First-principles data

crystal & symmetry & case & theory & remark & result \\
\hline
TaNbRu$_3$ intermetallic & Cmcm, no. 63 & - & r2SCAN+D3(BJ)-ATM & - & volume 15.5 Å³ per atom \\
CuNiO2 & C2/m & - & DFT-LDA & - & density of states within about 0.2 eV of the Fermi level 0.364 states/eV per atom; mean Fermi velocity 2.349 10⁵ m/s; spin polarisation near the Fermi level 51.34 %; largest spin moment on one atom 1.003 μB \\
La$_2$SbO$_2$ & I4/mmm, no. 139 & - & DFT-LDA & - & density of states within about 0.2 eV of the Fermi level 0.173 states/eV per atom \\
Sn$_3$Ti$_2$S$_7$Se$_3$ & P3m1, no. 156 & under uniaxial strain of -0.75% in the [11$\bar{2}$0] direction & revPBE0 & doubtful: the cells may differ in a second way, such as a distortion that only some of them made, so their differences needn't come from the stated change & calculated band gap 1.49 eV \\
LaHI$_2$ & R3m, no. 160 & - & HSE06+D3 & - & calculated smallest direct gap 4.132 eV \\
Mg3BN3 & P63/mmc & at 4 GPa & r²SCAN & - & calculated smallest direct gap 1.859 eV \\
KClF$_6$ & R$\bar{3}$, no. 148 & - & r²SCAN & - & formation energy -1.27 eV per atom \\
ordered Mg$_{0.8}$Zn$_{0.2}$S & R$\bar{3}$m, no. 166 & - & GGA-PBEsol & - & elastic Debye temperature 518.3 K \\
Zr$_3$HfSTe$_7$ & P3m1, no. 156 & - & rev-vdW-DF2 & - & volume 29.9 Å³ per atom \\
barium iron ruthenium oxide (BaFeRuO$_6$) & P312, no. 149 & - & r²SCAN & - & volume 14.2 Å³ per atom \\
BaAgIBr2 & C2/m & - & PET-OMat-S (machine-learned potential) & - & volume 38.0 Å³ per atom \\
L21 AlFeCo$_2$ & - & ε$_{biax}$ = -1% in the (001) plane & GGA-PBEsol & - & calculated band gap 0.00 eV \\
Ti2HfBi & P4/mmm & - & LAK & - & calculated band gap 0.00 eV \\
AlPS$_4$ (aluminum thiophosphate) & I$\bar{4}$, no. 82 & ε$_{biax}$ = -3% in the (001) plane, all other strains zero & HSE & - & calculated smallest direct gap 3.797 eV \\
YZn$_3$Ru$_2$ intermetallic & Cmmm, no. 65 & - & WC & - & calculated band gap 0.00 eV \\
PtHgF6 & R-3, #148 & - & GW (G₀W₀@r2SCAN) & - & calculated band gap 4.38 eV \\